- RuPd5 (space group P-62m), +3% uniaxial strain along [11-20]: HSE lowest zone-center optical phonon frequency (negative if imaginary) -339.4 cm⁻¹
- Hf2AuB2 (space group Cmmm): PET-OMAD-S (machine-learned potential) lowest zone-center optical phonon frequency (negative if imaginary) 82.41 cm⁻¹
- CsNaTe (space group P-6m2): HSE lowest zone-center optical phonon frequency (negative if imaginary) 46.29 cm⁻¹
- Pt2AgAu5 (space group I4/mmm): PET-OMAD-S (machine-learned potential) lowest zone-center optical phonon frequency (negative if imaginary) 67.02 cm⁻¹